Simulation summary

Crystal	Case	Theory	Remark	Result
β-ZrF4(100) with one added ZrF4 unit	reaction Zr(NH2)4* → Zr(NH2)4(g) at the added Zr atom (originally bonded to 6 F), 1.54 nm^2 surface supercell	rev-vdW-DF2//r2SCAN+rVV10	not checked against measurements; a state may be metastable	ΔE_des of the etch product 3.21 eV
alpha-quartz SiO2	Zr–C complex (Zr_Si–C_Si), q = +1, S = 1/2, approximately C1 symmetry	r2SCAN on HSE06 geometries	-	net spin magnetization summed over all C sites 0.00 electrons; net spin magnetization summed over all O sites 1.01 electrons; net spin magnetization summed over all Si sites -0.01 electrons; net spin magnetization summed over all Zr sites 0.00 electrons